DFT results

Q: What does TM give for Au2Se2BrCl (P1) (remark: doubtful: it includes the strain energy of another functional's geometry)?
A: The energy of mixing from AuSeCl and AuSeBr in the P-1 structure is 0.248 meV/atom.